First-principles data

## HfMoN2 in P-3m1
PBE results
E_form: -0.86 eV per atom

## Tl2AuCoF6 in P-1
PBE+U results
E_form: -1.87 eV per atom